Simulation summary

Crystal; Symmetry; Method; Result
La2AsTe; R-3m; r2SCAN; volume 32 Å³/atom
NaCu2O2; Pnma; r2SCAN; "density 5.12 g/cm³; energy above competing phases -34 meV/atom; cohesive energy 3.91 eV/atom"